{"formula": "bare Ta(110) surface", "case": "band of the bend of CH bonded to two C and Ta (mixed with the C-C stretch of CH bonded to two C and Ta; bend of CH bonded to two C and two Ta; the higher in wavenumber of 2 such; one mode per cell) at the reacting site after the step RuCp2 → Ru(C5H5)* + C5H5*, cell area 1.2 nm²", "xc": "r2SCAN+rVV10", "remark": "not checked against measurements; the product may have lower forms", "infrared intensity (per cell, field normal to the surface) [km/mol]": 0.0}
{"formula": "the gas-phase dissociation CoCp(CO)(SMe2) → CoCp(CO) + Me2S", "xc": "r2SCAN-D4//ωB97X-D3(BJ)", "remark": "not checked against measurements; a ground state's spin is unsure", "bond dissociation energy at 0 K [eV]": 1.12}
{"formula": "an O vacancy holding one H in amorphous In-Sb oxide (In:Sb = 5:1)", "case": "6 sampled sites that can trap electrons, Fermi level at the conduction band minimum", "xc": "HSE06 (relaxed in HSE06)", "remark": "a learned potential made the glass; not checked against measurements", "share of sites whose stable charge is +1 [%]": 100}
{"formula": "lone yttrium atom on a free-standing one-layer h-BN membrane with a 21.8° pentagon/heptagon tilt grain boundary of the N-N bonded type", "xc": "RPBE on r2SCAN+rVV10 geometries", "remark": "not checked against measurements; the highest hop lies on one face, not in the crossing", "barrier to pass through the sheet from its deepest site [eV]": 3.94}
{"formula": "vapor-phase ligand metathesis of ZnCl₂ with SiH(CH₃)₃ giving ZnHCl and SiCl(CH₃)₃", "xc": "transition-state theory with Eckart tunneling on ωB97M-V//ωB97X-D3(BJ)", "remark": "not checked against measurements", "log10 of the reaction probability per collision (100 °C, high-pressure limit)": -14.9, "log10 of the reaction probability per collision (200 °C, high-pressure limit)": -12.7, "log10 of the reaction probability per collision (300 °C, high-pressure limit)": -11.2, "log10 of the reaction probability per collision (400 °C, high-pressure limit)": -10.1}
{"formula": "CuAu-I ordered In₀.₅Ga₀.₅As", "case": "Si-vacancy pair (Si_Ga–V_As), In and Ga in alternate (001) planes (the real alloy is mostly random), charge 0, Cs symmetry, local vibrational mode: the 2nd highest of 3", "xc": "DFT (r2SCAN)", "harmonic wavenumber [cm-1]": 292, "harmonic wavenumber (64-site cell, one k-point) [cm-1]": 293, "harmonic wavenumber (³⁰Si in place of ²⁸Si at the defect's Si) [cm-1]": 286}
{"formula": "nitrogen substituting for oxygen near the interface of amorphous SiO₂ on amorphous InGaZnO₄", "case": "3.0 Å into the amorphous InGaZnO4 from interface 1, at a site bonded to 1 Ga + 1 In + 2 Zn, Fermi level at the VBM of amorphous InGaZnO4, against N2 molecules and O2 molecules", "xc": "DFT (r2SCAN)", "remark": "one site in one model; includes a wider rearrangement of the stack; not converged with the cell's size; not checked against measurements", "formation energy (charge +2) [eV]": 3.00}
{"formula": "(0001) surface of α-quartz SiO₂ bearing 9.7 geminal silanols per nm²", "case": "one impact of a neutral 50 eV Ar atom, incident along the normal, aimed at a point 0.1 Å from the highest Si atom, on a line that passes 1.36 Å from O at the top and 1.42 Å from O 0.2 Å below the top, slab at 0 K, depths below the host's highest atom, negative above it", "xc": "r2SCAN molecular dynamics", "remark": "one trajectory, not a mean", "distance from the projectile to its nearest atom (at 36 fs) [Å]": 2.16, "distance from the projectile to its nearest atom (at 59.4 fs) [Å]": 2.16, "distance from the projectile to its nearest atom (at 82 fs) [Å]": 2.21, "distance from the projectile to its nearest atom (at 104.8 fs) [Å]": 2.49, "distance from the projectile to its nearest atom (at 127.7 fs) [Å]": 2.76, "distance from the projectile to its nearest atom (at 149.6 fs) [Å]": 3.22}
{"formula": "Si (Fd-3m) with Mn on 1.56% of the Si sites (7.7×10²⁰ cm⁻³)", "case": "periodic array of neutral dopants, at the undoped r2SCAN lattice, site symmetry -43m, no spin-orbit coupling", "xc": "HSE06 on r2SCAN geometries", "remark": "not checked against measurements", "band velocity relative to the undoped band's (corrected for the array's band folding, conduction band, at the level that one electron per dopant would reach)": 0.98, "spectral weight kept by the unfolded band (conduction band, at the level that one electron per dopant would reach) [%]": 91, "share of the band on Mn (conduction band, at the level that one electron per dopant would reach) [%]": 5.3, "share of the band on the replaced atom before doping (conduction band, at the level that one electron per dopant would reach) [%]": 1.6}
{"formula": "BCl3 adsorbed on GaN(10-10), with one F on each top Ga and one H on each top N", "case": "coverage 1.01 per nm², intact", "xc": "r2SCAN+rVV10", "remark": "not checked against measurements; at best metastable, as a reacted form is lower in r2SCAN+rVV10", "adsorption energy (negative if bound) [eV]": -0.53}
{"formula": "Si(100)-(2×1), with one Cl on each dimer atom", "case": "surface Si atom (bonded to Cl and 2 Si, and to C of the adsorbate; 1.9 Å below the adsorbate-free surface's top heavy atom; one of 2 alike) beside reacted CH2 (inserted into a surface Si-Si bond), coverage 0.85 per nm²", "xc": "r2SCAN on r2SCAN+rVV10 geometries", "remark": "other products may be lower", "Bader charge of Si (ground state) [e]": 1.44, "Bader charge of Si (with the core hole, counting its charge) [e]": 0.26}
{"formula": "interstitial O near the SiO₂/Si₀.₇₅Ge₀.₂₅(001) interface, with the Si₀.₇₅Ge₀.₂₅ strained to Si", "case": "0.1-Å depth in Si₀.₇₅Ge₀.₂₅ relative to interface 1, 2 Si first neighbours at q = 0 versus 2 at q = -2", "xc": "HISS", "remark": "one site in one model; one charge is only metastable; its rebonding leaves an atom further out short of a bond; the same calculation in HSE06 missed its lab check", "transition level above valence band of Si0.75Ge0.25 (0/-1) [eV]": 3.88, "transition level above valence band of Si0.75Ge0.25 (0/-2) [eV]": 2.51}
{"formula": "reaction Ti(Cp)* + H* → Ti* + CpH* on Si/Ti-terminated Ti5Si3(0001)", "xc": "harmonic transition-state theory on r2SCAN+rVV10//rev-vdW-DF2", "remark": "the same calculation in rev-vdW-DF2 missed its lab check on barriers; run without spin, with rev-vdW-DF2's change with spin added; the program warned about an electronic state; the path's real top is probably higher; only an estimate, as no saddle converged", "log10 of the forward rate constant in s⁻¹ (200 °C, per site at unit coverages)": -22.7, "log10 of the forward rate constant in s⁻¹ (300 °C, per site at unit coverages)": -16.6, "log10 of the forward rate constant in s⁻¹ (400 °C, per site at unit coverages)": -12.4, "log10 of the backward rate constant in s⁻¹ (300 °C, per site at unit coverages)": 2.8}
{"formula": "a-Ga-Zn-O (cation ratio Ga:Zn = 5:1)", "case": "O atom (bonded to 2 Ga and 2 Zn; 3.82 Å from the defect) at interstitial H (charge +1; as a hydroxyl; nearest metals Ga at 2.3 Å, Zn at 2.3 Å, Ga at 2.7 Å, Ga at 3.0 Å and Ga at 3.6 Å)", "xc": "LAK on r2SCAN geometries", "remark": "such values missed their lab check; a learned potential made the glass", "quadrupole coupling C_Q of ¹⁷O [MHz]": 3.21}
{"formula": "W", "sg": "Pm3̄n, cubic", "case": "Pd solute", "xc": "RPBE on r2SCAN geometries", "remark": "the same calculation in r2SCAN missed its lab check", "equilibrium activation energy of diffusion as an interstitial, from its most stable site [eV]": 6.97}
{"formula": "ferroelectric orthorhombic (Pca2_1) Hf₀.₅Zr₀.₅O₂(111) sandwiched between short-circuited Rh(111) electrodes", "case": "6 cation planes thick, ordered alloy, fcc Rh strained to fit the film, abrupt single-domain model, polarization counted from cubic fluorite, with 1/2 O added and 1/2 H added for each outermost cation at its top interface", "xc": "LDA on r2SCAN+rVV10 geometries", "remark": "not checked against measurements", "difference between the polarities in the two interfaces' mean electron barrier (polarized up minus down) [eV]": 0.08, "energy difference between the polarities (polarized up minus down) [J/m²]": -0.34}